Q: What does scalar-relativistic CCSD(T) give for an isolated neutral Ne–Sr atom pair (zero of energy at infinitely separated atoms, lowest electronic state obtained) (remark: not checked against measurements)?
A: The potential energy of interaction with the atoms 1.8 Å apart is 3.309 eV, the potential energy of interaction with the atoms 2 Å apart is 1.569 eV, the potential energy of interaction with the atoms 2.2 Å apart is 0.813 eV, the potential energy of interaction with the atoms 2.4 Å apart is 0.480 eV, the potential energy of interaction with the atoms 2.6 Å apart is 0.320 eV and the potential energy of interaction with the atoms 2.8 Å apart is 0.228 eV.

Task: estimate the scalar-relativistic r2SCAN result for an isolated neutral Ca–Zn atom pair (zero of energy at infinitely separated atoms, lowest electronic state obtained) (remark: not checked against measurements).
Answer: potential energy of interaction with the atoms 3 Å apart 0.001 eV and potential energy of interaction with the atoms 3.25 Å apart -0.105 eV

Task: estimate the scalar-relativistic PBE0 result for an isolated pair of neutral Ne and La atoms (lowest electronic state found, relative to the separate atoms) (remark: not checked against measurements).
Answer: potential energy of interaction with the atoms 0.2 Å apart 9899.5 eV, potential energy of interaction with the atoms 0.25 Å apart 6088.2 eV, potential energy of interaction with the atoms 0.3 Å apart 4035.2 eV, potential energy of interaction with the atoms 0.35 Å apart 2795.2 eV, potential energy of interaction with the atoms 0.4 Å apart 1971.4 eV and potential energy of interaction with the atoms 0.45 Å apart 1420.1 eV

Q: What does scalar-relativistic MP2 give for an isolated pair of neutral He and Lu atoms (lowest electronic state found, relative to the separate atoms) (remark: not checked against measurements)?
A: The potential energy of interaction with the atoms 1.4 Å apart is 4.698 eV, the potential energy of interaction with the atoms 1.5 Å apart is 3.259 eV, the potential energy of interaction with the atoms 1.6 Å apart is 2.331 eV and the potential energy of interaction with the atoms 3.25 Å apart is 0.088 eV.